First-principles data

V<sub>4</sub>ZnC<sub>2</sub>S (P-6m2) was studied in PBEsol, where its density of states within about 0.4 eV of the Fermi level equals 0.607 states/eV per atom.

The point defect W<sub>Ni</sub> in gamma-nickel orthosilicate (W doping level: 12.5%) was studied in HSE06 (remark: doubtful), where its calculated widest gap near the Fermi level equals 1.138 eV.

Within HSE06, the point defect O<sub>N</sub> (site 2 of 5) in Ga<sub>2</sub>Al<sub>4</sub>N<sub>5</sub>As (Cm) (substitution level 1/10) is found to have a density of states within about 0.4 eV of the Fermi level of 0.085 states/eV per atom.

The point defect Mn<sub>Ni</sub> in IrNi<sub>3</sub>Si<sub>4</sub> (R3) (substitution level 1/12) was studied in HSE06, where its density of states within about 0.4 eV of the Fermi level equals 0.209 states/eV per atom.

A 2D slab of gamma-palladium(II) chloride (N = 2 layers) was studied in rev-vdW-DF2, where its electron effective mass equals 0.73 m_e.

Within r2SCAN, the point defect Hf<sub>La</sub> in CaLa<sub>2</sub>Cu<sub>3</sub> (P4/mmm) (substitution level 1/8) is found to have a lattice constant a of 3.569 Å, a lattice constant c of 10.77 Å, a mean distance from the doped site to its 8 nearest neighbours of 2.714 Å and a change in volume per atom of -3.096 %.

Within HSE06, the (101) surface of MgZr2Au3 (P4/mmm) (11.9 Å film) is found to have a calculated band gap of 0.00 eV.

Within r2SCAN+rVV10, a MgNbCo<sub>2</sub>(110) slab (Fm-3m) (4.2 Å thick) is found to have a surface energy of 2.23 J/m2.